First-principles data

- Sc5NO5 (C2/m), neutral Sc vacancy (site 3 of 3), 33-atom cell, from the pure elements: r²SCAN formation energy 2.34 eV